Simulation summary

amorphous InGaZnO4 of low density (5.53 g/cm³), In atom (bonded to 5 O; 2.66 Å from the defect) at interstitial H (charge +1; as a hydroxyl; nearest metals Ga at 2.5 Å, In at 2.7 Å, In at 2.7 Å, In at 2.8 Å and Zn at 3.1 Å); LAK on r2SCAN geometries (remark: such values missed their lab check, which had only other elements; a learned potential made the glass); ¹¹⁵In quadrupolar coupling constant C_Q 96 MHz